- Sb$_2$As$_2$Te$_3$ in #6: LDA density of states within about 0.4 eV of the Fermi level 0.174 states/eV per atom
- Zr4HfAlN6 in C2/m, +1% biaxial strain in the (001) plane, other dimensions held: r²SCAN density of states within about 0.4 eV of the Fermi level 0.256 states/eV per atom, energy relative to the unstrained cell 3.440 meV/atom, mean in-plane stress, positive in tension 4.227 GPa
- IrGa in #62: r²SCAN density of states within about 0.4 eV of the Fermi level 0.485 states/eV per atom
- Hf$_9$Ni$_{11}$ in #87, external pressure of 2 GPa: HSE12s density of states within about 0.4 eV of the Fermi level 0.458 states/eV per atom
- Zr$_5$Sb$_4$ in #193: optB88-vdW density of states within about 0.4 eV of the Fermi level 0.609 states/eV per atom
- Nb3PtO8 in Cm: OFR2 density of states within about 0.4 eV of the Fermi level 0.355 states/eV per atom
- Zr2Ni12Si7 in P-3: PBEsol density of states within about 0.4 eV of the Fermi level 0.529 states/eV per atom
- Ca$_8$Mg$_5$Zn in #65, external pressure of 2 GPa: r²SCAN density of states within about 0.4 eV of the Fermi level 0.719 states/eV per atom
- AgAuTl$_2$Te$_8$ in #2: r²SCAN density of states within about 0.4 eV of the Fermi level 0.493 states/eV per atom
- ScBi3Ti2O9 in C2/m: PBEsol density of states within about 0.4 eV of the Fermi level 0.164 states/eV per atom
- Mo$_4$Ru$_6$CoNi in #8, under uniaxial strain of -1.5% in the [001] direction: HSE06 density of states within about 0.4 eV of the Fermi level 0.723 states/eV per atom
- Pt10InPb in Pmmm: WC density of states within about 0.4 eV of the Fermi level 0.864 states/eV per atom